{"formula": "gaseous MoF2(NH2)", "case": "name: amidodifluoromolybdenum", "xc": "binary-encounter-Bethe (BEB) theory on G0W0 levels//ωB97X-D3(BJ)", "remark": "not checked against measurements", "ionization rate constant K_iz for Maxwellian electrons at T_e = 2 eV [m³/s]": 2.8e-16, "ionization rate constant K_iz for Maxwellian electrons at T_e = 3 eV [m³/s]": 2.1e-15, "ionization rate constant K_iz for Maxwellian electrons at T_e = 5 eV [m³/s]": 1.3e-14, "ionization rate constant K_iz for Maxwellian electrons at T_e = 10 eV [m³/s]": 6.6e-14}
{"formula": "gaseous ZrCl(OEt)", "case": "name: chloro(ethoxo)zirconium", "xc": "binary-encounter-Bethe (BEB) theory on G0W0 levels//ωB97X-D3(BJ)", "remark": "not checked against measurements; a ground state's spin is unsure", "ionization rate constant K_iz for Maxwellian electrons at T_e = 2 eV [m³/s]": 1.3e-15, "ionization rate constant K_iz for Maxwellian electrons at T_e = 3 eV [m³/s]": 6.9e-15, "ionization rate constant K_iz for Maxwellian electrons at T_e = 5 eV [m³/s]": 3.3e-14, "ionization rate constant K_iz for Maxwellian electrons at T_e = 10 eV [m³/s]": 1.4e-13}
{"formula": "gaseous InCl(OtBu)", "case": "name: (tert-butoxo)chloroindium", "xc": "binary-encounter-Bethe (BEB) theory on G0W0 levels//ωB97X-D3(BJ)", "remark": "not checked against measurements", "ionization rate constant K_iz for Maxwellian electrons at T_e = 2 eV [m³/s]": 5.3e-16, "ionization rate constant K_iz for Maxwellian electrons at T_e = 3 eV [m³/s]": 4.3e-15, "ionization rate constant K_iz for Maxwellian electrons at T_e = 5 eV [m³/s]": 2.8e-14, "ionization rate constant K_iz for Maxwellian electrons at T_e = 10 eV [m³/s]": 1.5e-13}
{"formula": "gaseous As(NEtMe)2(OH)", "case": "name: bis(ethylmethylamino)(hydroxy)arsine", "xc": "binary-encounter-Bethe (BEB) theory on Hartree-Fock orbitals with an ωB97M-V threshold", "remark": "not checked against measurements", "ionization rate constant K_iz for Maxwellian electrons at T_e = 2 eV [m³/s]": 6.9e-16, "ionization rate constant K_iz for Maxwellian electrons at T_e = 3 eV [m³/s]": 4.8e-15, "ionization rate constant K_iz for Maxwellian electrons at T_e = 5 eV [m³/s]": 3e-14, "ionization rate constant K_iz for Maxwellian electrons at T_e = 10 eV [m³/s]": 1.6e-13}
{"formula": "gaseous InHF2", "case": "name: difluorohydridoindium", "xc": "binary-encounter-Bethe (BEB) theory on G0W0 levels//ωB97X-D3(BJ)", "remark": "not checked against measurements", "ionization rate constant K_iz for Maxwellian electrons at T_e = 2 eV [m³/s]": 4e-17, "ionization rate constant K_iz for Maxwellian electrons at T_e = 3 eV [m³/s]": 5.3e-16, "ionization rate constant K_iz for Maxwellian electrons at T_e = 5 eV [m³/s]": 4.9e-15, "ionization rate constant K_iz for Maxwellian electrons at T_e = 10 eV [m³/s]": 3.3e-14}
{"formula": "gaseous SiH(OMe)", "case": "name: hydrido(methoxo)silicon", "xc": "binary-encounter-Bethe (BEB) theory on G0W0 levels//ωB97X-D3(BJ)", "remark": "not checked against measurements", "ionization rate constant K_iz for Maxwellian electrons at T_e = 2 eV [m³/s]": 3.6e-16, "ionization rate constant K_iz for Maxwellian electrons at T_e = 3 eV [m³/s]": 2.4e-15, "ionization rate constant K_iz for Maxwellian electrons at T_e = 5 eV [m³/s]": 1.4e-14, "ionization rate constant K_iz for Maxwellian electrons at T_e = 10 eV [m³/s]": 6.6e-14}
{"formula": "gaseous Al(OiPr)2", "case": "name: diisopropoxoaluminium", "xc": "binary-encounter-Bethe (BEB) theory on G0W0 levels//ωB97X-D3(BJ)", "remark": "not checked against measurements", "ionization rate constant K_iz for Maxwellian electrons at T_e = 2 eV [m³/s]": 6.1e-16, "ionization rate constant K_iz for Maxwellian electrons at T_e = 3 eV [m³/s]": 4.7e-15, "ionization rate constant K_iz for Maxwellian electrons at T_e = 5 eV [m³/s]": 3.1e-14, "ionization rate constant K_iz for Maxwellian electrons at T_e = 10 eV [m³/s]": 1.6e-13}
{"formula": "gaseous SbI", "case": "name: antimony monoiodide", "xc": "binary-encounter-Bethe (BEB) theory on G0W0 levels//ωB97X-D3(BJ)", "remark": "not checked against measurements", "ionization rate constant K_iz for Maxwellian electrons at T_e = 2 eV [m³/s]": 9.6e-16, "ionization rate constant K_iz for Maxwellian electrons at T_e = 3 eV [m³/s]": 5.8e-15, "ionization rate constant K_iz for Maxwellian electrons at T_e = 5 eV [m³/s]": 2.9e-14, "ionization rate constant K_iz for Maxwellian electrons at T_e = 10 eV [m³/s]": 1.1e-13}